DFT results

Si(100)-(2×1), with one Cl on each dimer atom, surface Si atom (bonded to 3 Si, and to C of the adsorbate; 1.9 Å below the adsorbate-free surface's top heavy atom) beside reacted AlMe2(OiPr) (split into C4H10AlClO (with Cl from the slab, with no bond to the surface) and CH3 (on Si)), coverage 0.85 per nm²
functional: r2SCAN+rVV10
remark: other products may be lower
lower end of the Si–Si bond-length range: 2.36 angstrom
longest Si-Si bond distance: 2.41 angstrom
distance from surface Si to the bonded C atom of the adsorbate: 1.88 angstrom